We ran r2SCAN meta-GGA on Ge on Ga's site next to interstitial F in wurtzite GaN (P63mc) (charge 0, Cs symmetry, local vibrational mode: the 5th highest of 8 found about its light atoms, mostly of atoms other than the defect's F, in a phonon gap) (remark: further local modes may be missing) and found that its mode kinetic energy fraction on N at 2.28 Å from the defect's F is 0.47, its kinetic energy distribution (KED) fraction for the more strongly contributing of 2 N atoms located 2.39 Å from the defect F is 0.11, its fraction of the mode's kinetic energy on an N atom 2.39 Å from the defect's F (smaller fraction of 2 such atoms) is 0.06, its mode kinetic energy fraction on N at 2.31 Å from the defect's F is 0.05, its mode kinetic energy fraction on N at 2.43 Å from the defect's F is 0.03 and its kinetic energy distribution (KED) fraction for one germanium atom 1.95 Å from the defect's fluorine is 0.03. We ran r2SCAN meta-GGA on the nitrogen-magnesium pair (NAs–MgGa) in zinc-blende GaAs (charge -1, C3v symmetry, local vibrational mode: the 2nd highest of 3, mainly a stretch of Mg-N) and found that its proportion of the vibrational mode's kinetic energy localised on the nitrogen of the defect is 0.84, its proportion of the vibrational mode's kinetic energy localised on the magnesium of the defect is 0.14 and its vibration angle of the defect's N atom from a ⟨111⟩ direction is 2 degrees. We ran r2SCAN meta-GGA on the vacancy-oxygen pair (VF–OF) in cubic CaF₂ (charge -1, C2v symmetry, local vibrational mode: the 2nd highest of 3) and found that its proportion of the vibrational mode's kinetic energy localised on the oxygen of the defect is 0.60, its fraction of the mode's kinetic energy on a Ca atom 2.23 Å from the defect's O atom (larger fraction of 2 such atoms) is 0.04, its lesser of the fractional contributions to the mode kinetic energy from the 2 Ca neighbours 2.23 Å away from the O of the defect is 0.04 and its vibration angle of the defect's O atom from a ⟨110⟩ direction is 1 degrees. We ran r2SCAN meta-GGA on the fluorine-carbon pair (FO–CO) in bixbyite In₂O₃ (Ia3̄, no. 206) (charge +1, C1 symmetry, local vibrational mode: the 2nd highest of 3) (remark: may lie within the host's longitudinal optical band) and found that its proportion of the vibrational mode's kinetic energy localised on the carbon of the defect is 0.32, its mode kinetic energy fraction on O at 1.58 Å from the defect's C is 0.18, its fraction of the mode's kinetic energy on a nearby O atom (largest contribution among 3 such atoms) is 0.12, its fraction of the mode's kinetic energy on a nearby O atom (2nd largest contribution among 3 such atoms) is 0.11, its fraction of the mode's kinetic energy on a nearby O atom (3rd largest contribution among 3 such atoms) is 0.06 and its vibration angle of the defect's C atom from a ⟨100⟩ direction is 19 degrees. When the hydrogen-tungsten pair (Hᵢ–W(Hf)) in ordered Hf₀.₅Zr₀.₅O₂ (Pc, no. 7) (polar orthorhombic phase, Hf and Zr in alternate (001) planes, charge 0, C1 symmetry, local vibrational mode: the 2nd highest of 3) is calculated with r2SCAN meta-GGA, the proportion of the vibrational mode's kinetic energy localised on the hydrogen of the defect is 0.94 and the mode kinetic energy fraction on O at 2.07 Å from the defect's H is 0.02. When the zinc-nitrogen pair (ZnSn–NO) in rutile SnO₂ (charge +2, C1 symmetry, local vibrational mode: the highest of 2 found about its light atoms) is calculated with r2SCAN meta-GGA, the proportion of the vibrational mode's kinetic energy localised on the nitrogen of the defect is 0.55, the mode kinetic energy fraction on O at 1.36 Å from the defect's N is 0.30, the mode kinetic energy fraction on O at 1.38 Å from the defect's N is 0.14 and the angle between the c axis and the displacement of the defect N atom is 47 degrees. When the oxygen-silicon pair (Oᵢ–Si(La)) in A-La₂O₃ (charge -1, at a 4-fold site of O, C1 but nearly Cs symmetry, local vibrational mode: the 4th highest of 5) is calculated with r2SCAN meta-GGA (remark: the structure may be metastable in r2SCAN), the mode kinetic energy fraction on O at 1.68 Å from the defect's Si is 0.40, the kinetic energy distribution (KED) fraction for the more strongly contributing of 2 O atoms located 1.67 Å from the defect Si is 0.22, the fraction of the mode's kinetic energy on an O atom 1.67 Å from the defect's Si (smaller fraction of 2 such atoms) is 0.21, the proportion of the vibrational mode's kinetic energy localised on the silicon of the defect is 0.09 and the proportion of the vibrational mode's kinetic energy localised on the oxygen of the defect is 0.06. We ran r2SCAN meta-GGA on the scandium-boron pair (ScMg–BMg) in B1 MgO (charge +1, Cs symmetry, local vibrational mode: the highest of 3) and found that its proportion of the vibrational mode's kinetic energy localised on the boron of the defect is 0.67, its kinetic energy distribution (KED) fraction for the more strongly contributing of 2 O atoms located 1.54 Å from the defect B is 0.11, its fraction of the mode's kinetic energy on an O atom 1.54 Å from the defect's B (smaller fraction of 2 such atoms) is 0.08, its mode kinetic energy fraction on O at 1.55 Å from the defect's B is 0.04 and its vibration angle of the defect's B atom from a ⟨110⟩ direction is 18 degrees. When the hydrogen-nitrogen pair (Hᵢ–N(O)) in θ-Al₂O₃ (C2/m, no. 12) (charge 0, at a 3-fold site of O, Cs symmetry, local vibrational mode: the 2nd highest of 2, a bend or wag of H across its bond to N) is calculated with r2SCAN meta-GGA (remark: may lie within the host's longitudinal optical band), the proportion of the vibrational mode's kinetic energy localised on the hydrogen of the defect is 0.72, the proportion of the vibrational mode's kinetic energy localised on the nitrogen of the defect is 0.15 and the mode kinetic energy fraction on Al at 1.82 Å from the defect's N is 0.02. When interstitial H next to interstitial H in rhombohedral LaAlO3 (R-3c) (charge +2, Ci symmetry, local vibrational mode: the highest of 5, shared by the defect's H and H) is calculated with r2SCAN meta-GGA, the modal KE fraction on the other defect H is 0.51, the fraction of the mode's kinetic energy on one of the two H atoms of the defect is 0.44, the kinetic energy distribution (KED) fraction for the more strongly contributing of 2 O atoms located 0.98 Å from the defect H is 0.03, the fraction of the mode's kinetic energy on an O atom 0.98 Å from the defect's H (smaller fraction of 2 such atoms) is 0.03 and the tilt of the oscillation direction away from the c-axis for the other H atom of the defect complex is 52 degrees. We ran r2SCAN meta-GGA on the titanium-oxygen pair (TiMo–OS) in 2H-MoS₂ (2H polytype, at the measured lattice, charge -1, Cs symmetry, local vibrational mode: the highest of 3) and found that its proportion of the vibrational mode's kinetic energy localised on the oxygen of the defect is 0.82, its fraction of the mode's kinetic energy on a nearby S atom is 0.05, its fraction of the mode's kinetic energy on a Mo atom 2.05 Å from the defect's O atom (larger fraction of 2 such atoms) is 0.04, its lesser of the fractional contributions to the mode kinetic energy from the 2 Mo neighbours 2.05 Å away from the O of the defect is 0.04, its kinetic energy distribution (KED) fraction for one titanium atom 2.00 Å from the defect's oxygen is 0.03 and its angle between the c axis and the displacement of the defect O atom is 11 degrees. We ran r2SCAN meta-GGA on the silicon-boron pair (SiAl–BAl) in wurtzite AlN (charge -1, C1 symmetry, local vibrational mode: the 2nd highest of 4, mainly a stretch of N-B, in a phonon gap) and found that its mode kinetic energy fraction on Al at 2.20 Å from the defect's B is 0.04.